Calculated properties

When an O atom (bonded to C, and to Al of the surface) of intact adsorbed tBuCOOH on amorphous Al2O3 with 7.2 OH per nm² (coverage 0.90 per nm²) is calculated with PBEsol ΔSCF on r2SCAN+rVV10 geometries (remark: not checked against measurements; one small patch, and a learned potential made the glass; the surface is metastable, as it has a lower form), the core-level O 1s binding-energy shift (relative to O bonded to C in gaseous tBuCOOH) is 0.38 eV.

When an O atom (bonded to 2 Si at 1.69 Å and 1 Zr at 2.37 Å; 0.5 Å into the amorphous SiO2 from the interface) in a stack of monoclinic ZrO2(001) on amorphous SiO2 is calculated with PBEsol ΔSCF on HSE06 geometries (remark: atoms' shifts narrowly missed their lab check; one small model of the interface; includes this model's interface dipole), the shift in the oxygen 1s binding energy from its average in the interior of the monoclinic ZrO2 is 2.08 eV, the initial-state part of the O 1s shift (relative to the mean line inside the monoclinic ZrO2) is 0.97 eV and the final-state (screening) part of the O 1s shift (relative to the mean line inside the monoclinic ZrO2) is 1.11 eV.

When an O atom (bonded to 1 Ti at 1.93 Å and 2 Hf at 2.13 to 2.25 Å; 3.1 Å from the defect's centre; 2.1 Å into the monoclinic HfO2(010) from the electrode's outer plane) at O on N's site (in the electrode's outer plane) in a stack of TiN(001)/monoclinic HfO2(010)/TiN(001) capacitor with excess oxygen (3.7 atoms/nm²) is calculated with r2SCAN ΔSCF (remark: atoms' shifts narrowly missed their lab check; one small model of the interface), the XPS binding-energy shift of O 1s from the same atom's defect-free value is 0.05 eV.

We ran PBEsol ΔSCF on r2SCAN+rVV10 geometries on an O atom (in C6H20Hf2N3O3; bonded to H and Hf; accepting an H bond from O) of the adsorbed product of the step Hf-O-H* + Hf(NMe2)4 → Hf-O-Hf(NMe2)3* + HNMe2 (earlier: HfCl4 binds at O-H and loses Cl as HCl, then H2O replaces the grafted group's Cl with OH, releasing HCl (three times)) on α-cristobalite SiO2(101) with 4.9 single silanols per nm² (coverage 0.61 per nm²) (remark: not checked against measurements; the product may have lower forms) and found that its ΔE_B(O 1s) relative to O bound to 2 H in H2O(g) is -1.98 eV.

We ran LAK ΔSCF on r2SCAN geometries on an O atom (neighbours Ga at 1.92 Å (which has 5 O), In at 2.05 Å (5 O), In at 2.12 Å (6 O)) in a-In–Ga–Zn–O with cation ratio In:Ga:Zn = 2:2:1 (pristine, quenched model 4) (remark: not checked against measurements; a learned potential made the glass) and found that its core-electron binding energy shift ΔCEBE of O 1s from the O mean in the defect-free film is -0.56 eV.

We ran r2SCAN ΔSCF on r2SCAN+rVV10 geometries on an O atom (bonded to C, and to Ru of the surface; one of 3 alike) of intact adsorbed tricarbonyl(1,3-cyclohexadiene)ruthenium on 0.25 ML O(hcp)/Ru(0001)-(2×2) (coverage 0.99 × 10¹⁴ cm⁻²) (remark: not checked against measurements) and found that its core-level O 1s binding-energy shift (relative to O bonded to C in gaseous Ru(chd)(CO)3, after adding the adsorbate-free surface's work function) is -2.90 eV, its initial-state part of the O 1s shift (relative to O bonded to C in gaseous Ru(chd)(CO)3, after adding the adsorbate-free surface's work function) is 0.06 eV and its final-state (screening) part of the O 1s shift (relative to O bonded to C in gaseous Ru(chd)(CO)3, after adding the adsorbate-free surface's work function) is -2.96 eV.

We ran r2SCAN ΔSCF on a Ga-on-Zn antisite defect adjacent to an O self-interstitial in ZnGaInO4 [P2/m] (Ga and Zn ordered in rows, charge -1, on the O site with 2 Ga at 1.89 to 1.90 Å and 2 Zn at 1.99 to 2.34 Å, atom: O with 2 Ga at 1.79 to 1.82 Å and 1 Zn at 1.99 Å, part of the defect) (remark: such values missed their lab check) and found that its O 1s core-level binding energy shift relative to the average over O sites in the perfect crystal is -1.77 eV, its O 1s BE shift due to initial-state effects, relative to the pristine bulk value averaged over O sites is -2.07 eV and its final-state contribution to the O 1s core-level shift relative to the average over O sites in the perfect crystal is 0.30 eV.

We ran r2SCAN ΔSCF on Si on Hf's site next to interstitial N in monoclinic HfO2 [P21/c] (charge +1, atom: O with 1 N at 1.42 Å and 2 Hf at 2.11 to 2.26 Å, 1.4 Å from the defect) (remark: such values missed their lab check) and found that its O 1s core-level shift relative to the same site in the perfect crystal is 2.08 eV, its O 1s core-level binding energy shift relative to the average over O sites in the perfect crystal is 1.83 eV, its initial-state contribution to the O 1s core-level shift relative to the same site in the perfect crystal is 1.92 eV and its final-state relaxation contribution to the O 1s BE shift from the perfect-lattice value at the same site is 0.16 eV.

We ran PBEsol ΔSCF on HSE06 geometries on an O atom (bonded to 2 Hf at 1.89 to 2.03 Å with an angle of 113°; 4.5 Å from the defect's centre; 0.3 Å into the monoclinic HfO2 from the interface) at an O vacancy with added 2 H (charge 0; 0.3 Å into the amorphous SiO2 from the interface) in a stack of monoclinic HfO2(001) slab supported on non-crystalline SiO2 (remark: atoms' shifts narrowly missed their lab check; one small model of the interface; atoms move off their sites) and found that its O 1s core-level shift relative to the mean binding energy inside the defect-free monoclinic HfO2 is -0.60 eV, its O 1s binding-energy shift excluding final-state screening, referenced to the average inside monoclinic HfO2 without the defect is -0.63 eV and its O 1s core-level shift due to final-state effects, taking as reference the mean line inside the defect-free monoclinic HfO2 layer is 0.03 eV.

We ran HSE06 ΔSCF on r2SCAN geometries on a vacancy of Zr next to interstitial H in monoclinic ZrO2 [P21/c] (charge -3, atom: O with 1 H at 0.99 Å and 2 Zr at 2.09 to 2.18 Å, 1.0 Å from the defect) (remark: such values missed their lab check) and found that its O 1s core-level shift relative to the same site in the perfect crystal is 0.59 eV and its O 1s core-level binding energy shift relative to the average over O sites in the perfect crystal is 0.34 eV.

When an O atom (bonded to 3 Al at 1.80 to 1.90 Å; 1.9 Å from the defect's centre; 3.8 Å into the amorphous Al2O3 from the interface) at an O vacancy (charge +2; 5.1 Å into the amorphous Al2O3 from the interface) in a stack of non-crystalline Al2O3 layer over a non-crystalline InGaZn4O7 underlayer is calculated with PBEsol ΔSCF on HSE06 geometries (remark: atoms' shifts narrowly missed their lab check; one small model of the interface; includes a wider rearrangement of the stack; includes this model's interface dipole), the O 1s binding energy shift relative to the average inside the defect-free amorphous InGaZn4O7 is 2.38 eV, the initial-state term of the O 1s XPS chemical shift, measured from the mean peak position within the amorphous InGaZn4O7 layer of the model without the defect is 1.05 eV and the final-state term in ΔE_B(O 1s), taking the interior mean of the defect-free amorphous InGaZn4O7 as zero is 1.33 eV.

We ran r2SCAN ΔSCF on r2SCAN+rVV10 geometries on an O atom (bonded to H and C, and to Mo of the surface; donating an H bond to O) of intact adsorbed acetylacetone (enol) on bare Mo(110) (coverage 0.89 per nm²) (remark: not checked against measurements) and found that its core-level O 1s binding-energy shift (relative to O bonded to H and C in gaseous Hacac, after adding the adsorbate-free surface's work function) is -1.30 eV, its initial-state part of the O 1s shift (relative to O bonded to H and C in gaseous Hacac, after adding the adsorbate-free surface's work function) is 1.50 eV and its final-state (screening) part of the O 1s shift (relative to O bonded to H and C in gaseous Hacac, after adding the adsorbate-free surface's work function) is -2.80 eV.